Simulation summary

Crystal & Symmetry & Method & Result \\
\hline
CsHfON & Pca21 & r2SCAN & m$_e$* (DOS) 3.2 mₑ; CB effective density of states at 300 K 1.4e+20 per cm³; energy of the next conduction band above the lowest one 0.01 eV; hole mass 4.3 mₑ; DOS effective mass m*$_{DOS}$ (holes) 5.7 mₑ; effective density of states at the valence band edge at 300 K 3.4e+20 per cm³ \\
Ga$_3$RhScY$_2$Si$_2$ & Amm2, no. 38 & r2SCAN & EFG tensor eigenvalue V$_{zz}$ for Y 2.68 ×10²¹ V/m²; asymmetry parameter of the electric field gradient at Y 0.41; EFG tensor eigenvalue V$_{zz}$ for Sc 1.23 ×10²¹ V/m²; asymmetry parameter of the electric field gradient at Sc 0.29; Sc quadrupolar coupling constant C$_Q$ (absolute value) 6.56 MHz; highest zero-field quadrupole resonance frequency of the Sc nuclei 1.39 MHz \\
Ba2SrCu & Cmcm & r2SCAN+rVV10 & crystal density 4.00 g/cm^3 \\
Cu$_2$Li$_2$TeO$_6$ & C2/m, no. 12 & r2SCAN & band gap pressure coefficient 6.2 meV/GPa; computed band-gap deformation potential dE_g/d ln V -0.43 eV; computed slope of the minimum direct gap vs. ln(V/V$_0$) -0.27 eV; normalized volume derivative of the magnetic moment, (V/M)(dM/dV) -0.01; incompressibility K 69.7 GPa \\